{"formula": "In2AlAs3", "sg": "I-4m2", "xc": "SevenNet-l3i5 (machine-learned potential)", "volume [Å³ per atom]": 27.6}